Calculated properties

r2SCAN meta-GGA predicts that HgAs2O6 (space group P63/mcm) has an ε$_∞$ (r2SCAN) of 4.31.
r2SCAN meta-GGA predicts that NaAlSeS (space group Pna2$_1$, No. 33) has an ε$_∞$ (r2SCAN) of 4.04.
r2SCAN meta-GGA gives Ca$_2$TiGeO$_6$ (space group P2$_1$/c, No. 14) an ε$_∞$ (r2SCAN) of 4.82.
r2SCAN meta-GGA predicts that RbAgSe (space group Cmcm, No. 63) has an ε$_∞$ (r2SCAN) of 4.39.